When NH2 adsorbed on Ir(111) precovered with 1.2 (EtCp) per nm² (1.61 nm² cell) is calculated with rev-vdW-DF2, the minimum bond length from adsorbed-species nitrogen to surface iridium is 2.10 angstrom and the d(N–H) in the adsorbate is 1.02 angstrom.